With SCAN, we obtain for Ga2Sc2Mg [No. 127] (+1.5% (001) biaxial strain) (remark: doubtful) a total energy per atom referenced to zero strain of 1.344 meV per atom.
With PET-OMat-S (machine-learned potential), we obtain for Ga3InSc2N6 [No. 6] (+1.5% biaxial strain in (010), no Poisson relaxation) a total energy per atom referenced to zero strain of 6.848 meV per atom and an average in-plane stress (tensile positive) of 6.403 GPa.